First-principles data

Q: What does PET-MAD-S 1.6+D3(BJ) (machine-learned potential) give for monoclinic YSc5N6 (No. 12)?
A: The lowest zone-centre optic mode frequency (negative when imaginary) is 165.0 cm^-1.

Task: estimate the PW91 result for tetragonal AlYN2 (No. 123).
Answer: lowest zone-centre optic mode frequency (negative when imaginary) -308.5 cm^-1

Task: estimate the PBEsol result for tetragonal LaOI (lanthanum oxyiodide) (No. 129).
Answer: lowest zone-centre optic mode frequency (negative when imaginary) 59.28 cm^-1, ε_∞ (isotropic average) 4.939, isotropically averaged refractive index n(λ → ∞) 2.222 and refractive index difference n_e − n_o -0.162

Q: What does PET-MAD-S 1.6 (machine-learned potential) give for rhombohedral InGaAsSb (No. 160)?
A: The lowest zone-centre optic mode frequency (negative when imaginary) is 47.11 cm^-1.